[HSE06 on r²SCAN geometries] amorphous mixed oxide of indium, gallium and zinc in the atomic proportions 3:2:1, O atom (bonded to 1 In, 1 Ga and 1 Zn at 1.81 to 2.13 Å), undefected host, quenched structure no. 2 (remark: such values missed their lab check; a learned potential made the glass): ¹⁷O QCC (C_Q) = -5.46 MHz
[r²SCAN+rVV10] free-standing (001) slab of polar orthorhombic (Pca21) Hf₀.₅Zr₀.₅O₂ with 12 cation layers, P ∥ c, alt. Hf/Zr planes, F⁻ ads. on (+) face, O swapped for F on (−) face, 1 each per 26 Å² (remark: not checked against measurements): surface stress f along the 5.04 Å cell axis (f > 0 for tension) = 2.15 N/m, in-plane surface stress normal to the 5.04 Å lattice vector (positive = tensile) = -0.20 N/m, absolute shear surface stress along the 5.04 Å lattice vector = 2.16 N/m